Calculated properties

## AgInSiSe4 in I-4
HSE06 results
theoretical band gap: 2.28 eV

## thallium cadmium tin telluride (Tl2CdSnTe4) in I-42m, #121
r²SCAN+rVV10 results
lowest optical vibration at Γ: 25 cm⁻¹
top vibration frequency: 194 cm⁻¹

## lithium lead antimonide (LiPbSb2) in P4/nmm, #129
r²SCAN+rVV10 results
net magnetic moment: 0.00 μB per atom

## Cs2Re2S5 in R-3c
r²SCAN+rVV10 with independent particles and HSE06's gap, at long wavelengths results
long-wave birefringence by independent particles: 0.031
long-wave refractive index by independent particles: 2.48

## CuSiSe2I in Pmn21, #31
r²SCAN+D4 results
net magnetic moment: 0.00 μB per atom

## AgInSiTe4 in Cmcm, #63
HSE06 results
theoretical band gap: 0.00 eV

## HfCu2Be3 in P6/mmm
r2SCAN results
density: 8.03 g/cm³
energy above competing phases: 10 meV/atom
cohesive energy: 4.50 eV/atom
states at Fermi level: 0.29 per eV per atom

## CuZrTe2 in Pm
r2SCAN results
largest atomic moment: 0.56 μB
size of the spin polarisation at Fermi level: 40 %

## potassium copper selenide (KCu4Se4) in P-3m1, #164
r2SCAN results
volume: 20.8 Å³ per atom

## CsSnSb in Pnma
r²SCAN+rVV10 results
volume: 45.6 Å³ per atom

## CsSnI2Cl in Pmc21, #26
r²SCAN+rVV10 results
formation energy: -1.26 eV per atom

## NiGa intermetallic in P6/mmm, #191
PBEsol results
resistivity at 300 K of a square wire 8 nm wide: 6.6 μΩ cm

## KCa(CO3)F in P-6m2
r2SCAN results
density: 2.64 g/cm³
energy above competing phases: 0 meV/atom
cohesive energy: 5.47 eV/atom

## Na2TiSe2S in Pmmn
r²SCAN+rVV10 results
density: 3.53 g/cm³
energy above competing phases: 9 meV/atom
cohesive energy: 4.01 eV/atom

## CsGeI3 in R3m
an optimally tuned hybrid (PBE-based, with a spin-orbit correction) results
theoretical excess of the least direct gap over the band gap, by the optimally tuned hybrid: 0.00 eV

## tetradymite-type Hf2PTe2 in R-3m
optB86b-vdW results
volume: 24.4 Å³ per atom